{"compound": "hydroxylated monoclinic ZrO2(-111), with 4.5 bridging OH per nm²", "system": "surface Zr atom (bonded to 6 O, and to S of the adsorbate; 1.2 Å below the adsorbate-free surface's top heavy atom) beside reacted PhSH (split into C6H5S (on Zr) and H (on O)), coverage 0.75 per nm²", "method": "HSE06 ΔSCF on r2SCAN+rVV10 geometries", "remark": "its lab check passed, but had no case like this; other products may be lower; less sure for a transition metal in a compound", "Zr 3d5/2 chemical shift referenced to the substrate's own Zr 3d5/2 line [eV]": -0.02}
{"compound": "clean Co(0001)", "system": "reaction Hf(NMe2)4 → C8H23HfN4* + H* (by C-H scission; Hf(NMe2)4 = tetrakis(dimethylamido)hafnium) at a full inhibitor layer of aniline (bound by aniline → C6H6N* + ½ H2; 2.0 per nm²), less one molecule per cell,, 1.47 nm² cell", "method": "r2SCAN+rVV10", "d(C–H) of the reacting pair at the TS [Å]": 1.87, "d(H–Co) of the reacting pair at the TS [Å]": 1.77, "d(C–Co) of the reacting pair at the TS [Å]": 3.28}
{"compound": "dissociation step NO(a) → N(a) + O(a) on TiAl(110) (γ phase, Al termination)", "method": "rev-vdW-DF2", "remark": "this method missed its lab check; no saddle was found on the path", "maximum energy along the proposed reaction path, relative to the adsorbed reactant [eV]": 0.00}
{"compound": "3.0×10²¹ cm⁻³ N-doped SiC (polytype 4H, P63mc, Si-site dopant fraction 6.25%)", "system": "periodic array of neutral dopants, site beside 4 C (quasi-cubic), at the undoped r2SCAN lattice, site symmetry m, no spin-orbit coupling", "method": "r2SCAN", "remark": "not checked against measurements; another form is close in energy, and other methods may prefer it", "ΔE_CBM (doped minus undoped, host cores aligned) [eV]": 0.156, "Bloch spectral weight of the CB edge [%]": 89, "N character of the CBM [%]": 1.9, "CB edge exchange splitting (minority spin minus majority spin) [eV]": 0.029}
{"compound": "clean Ru(0001)", "system": "Si atom (bonded to H and 3 N) of intact adsorbed SiH(NMe2)3, coverage 0.99 per nm²", "method": "PBEsol ΔSCF on r2SCAN+rVV10 geometries", "remark": "its lab check passed, but had no case like this; at best metastable, as a reacted form is lower", "BE(Si 2p3/2) relative to the Fermi edge with single-line experimental calibration [eV]": 102.03}
{"compound": "GaSe/Ga₂Se₃ heterobilayer with polar α-In₂Se₃-type Ga₂Se₃", "system": "1×1 on 1×1 cells, the polar layer strained to fit, the polar layer's dipole towards GaSe, which lies on its fourfold side", "method": "optB86b-vdW", "remark": "not checked against measurements", "interlayer binding energy [meV/Å^2]": 19.02, "spacing of the atomic planes bounding the van der Waals gap [Å]": 3.180, "step in the planar-averaged electrostatic potential, upper vacuum minus lower [V]": 1.114}
{"compound": "a-InZnO (In:Zn = 1:1)", "system": "Zn atom (neighbours O at 1.87, 1.91 and 2.00 Å; H at 1.63 Å; nearest metal Zn at 2.85 Å; 1.63 Å from the defect) at interstitial H (charge 0; as H on metal; nearest metals Zn at 1.6 Å, Zn at 1.9 Å, In at 2.4 Å, Zn at 3.1 Å and Zn at 3.2 Å)", "method": "LAK on r2SCAN geometries", "remark": "a learned potential made the glass; the structure isn't a minimum in HSE06; the isotropic part lacks core polarization; this form is never the stable one in HSE06", "isotropic HFCC of ⁶⁷Zn [MHz]": -35.5, "principal value of A(⁶⁷Zn) with the smallest magnitude [MHz]": -15.9, "⁶⁷Zn hyperfine coupling A_yy (intermediate-magnitude principal value) [MHz]": -35.6, "largest-magnitude principal component of the zinc-67 hyperfine interaction [MHz]": -55.0}
{"compound": "Si(100)-(2×1), with one H on each dimer atom, then modified (added HF: 3.4 per nm²)", "system": "recoil ejection of SiF3 from the surface, kick along the outward normal to the group SiF3 as a whole, which has 1 Si-Si bond to the surface and whose Si lies 1.08 Å below the highest atom, 1.18 nm² cell at 0 K, one trajectory after a recoil of 4.776 eV", "method": "r2SCAN molecular dynamics", "magnetic moment summed over the atomic spheres of the SiF₃ at 16.3 fs [μ_B]": 0.00, "magnetic moment summed over the atomic spheres of the SiF₃ at 34.3 fs [μ_B]": 0.00, "magnetic moment summed over the atomic spheres of the SiF₃ at 55.3 fs [μ_B]": 0.00, "magnetic moment summed over the atomic spheres of the SiF₃ at 85.3 fs [μ_B]": 0.00, "magnetic moment summed over the atomic spheres of the SiF₃ at 134.8 fs [μ_B]": 0.40}
{"compound": "Au(111) with 3.4 Cl per nm² on its terrace", "system": "etch step *AuCl + *Cl → AuCl2(g) (the Au is an adatom, and takes Cl from the terrace), 1.16 nm² cell", "method": "r2SCAN+rVV10", "remark": "not checked against measurements; the open-shell product is less sure", "ΔE to the separated products [eV]": 2.29, "energy to desorb the gaseous product [eV]": 2.83, "desorption energy of the gas-phase product from its most stable adsorbed configuration found [eV]": 2.93}
{"compound": "a-SiO₂ with an OH site density of 4.1 sites/nm²", "system": "reaction Mo(cht)(CO)3 → Mo(cht)(CO)2* + CO (Mo(cht)(CO)3 = tricarbonyl(cycloheptatriene)molybdenum) at a full inhibitor layer of trimethoxy(propyl)silane (bound by Si(nPr)(OMe)3 + H* → SiC5H13O2* + CH4O; 2.8 per nm²), less one molecule per cell,, 1.45 nm² cell, gas at 10 Pa", "method": "transition-state theory on optB88-vdW//r2SCAN+rVV10", "remark": "not checked against measurements; from a constrained structure, not a true saddle; one patch of a glass that a learned potential made; the slab has a lower form; with estimated vibrations", "Arrhenius parameter E_a for the rate constant from the adsorbed state at 250 °C [eV]": 1.47, "log10 of the first-order rate constant for reaction of the adsorbed species, in s⁻¹, at 250 °C": -1.3, "lg(k_rev/s⁻¹), T = 250 °C": 9.6, "log10 γ (γ = reaction probability per collision) at 250 °C": -8.6}
{"compound": "a-InZnO (In:Zn = 1:5)", "system": "Zn atom (bonded to 4 O at 1.92 to 2.13 Å) (the higher in coupling of 2 such), defect-free, quenched sample 2", "method": "HSE06 on r2SCAN geometries", "remark": "such values missed their lab check; a learned potential made the glass", "C_Q(⁶⁷Zn) [MHz]": 29.1}
{"compound": "1H-MoSe₂ monolayer, free-standing, with one top-side Se point vacancy and one Ta atom", "system": "where it lands from below", "method": "r2SCAN+rVV10", "remark": "this method missed its lab check", "z − z_mid, with z_mid the mid-plane of the sheet [Å]": -3.53}
{"compound": "gas-phase reaction Hf(NMe2)3(O2CH) → HfH(NMe2)3 + CO2", "method": "r2SCAN-D4//PBE0-D3(BJ)", "remark": "not checked against measurements; the saddle lies below the separated products", "one-step activation enthalpy at 298 K [kJ/mol]": 172.2}
{"compound": "reaction Ir(EtCp)(cod)(g) + AlI3(g) + 9/2 H2(g) → IrAl(s) + 15/2 C2H4(g) + 3/2 I2(g)", "system": "cod: 1,5-cyclooctadiene", "method": "CCSD(T) with measured sublimation enthalpies and rev-vdW-DF2's formation energy of the solid", "reaction enthalpy ΔH at T = 298 K [eV]": 3.90}
{"compound": "polar orthorhombic (Pca21) Hf0.5Zr0.5O2 with Ce on 6.25% of the cation sites", "system": "(001) film at -3% biaxial strain, one quasi-random Hf15Zr15Ce2O64 cell, single domain, axis 1 the long one and 3 along the polarization as counted from fluorite", "method": "LDA", "remark": "not checked against measurements", "second-order elastic constant C44 [GPa]": 91, "second-order elastic constant C55 [GPa]": 103, "second-order elastic constant C66 [GPa]": 153}
{"compound": "the gas-phase addition MoOCl4 + H2O → Mo(OH)2Cl4", "method": "PBE0-D3(BJ)//ωB97X-D3(BJ)", "remark": "not checked against measurements", "enthalpic barrier at 298 K from infinitely separated reactants along the singlet reaction path [kJ/mol]": 108.9}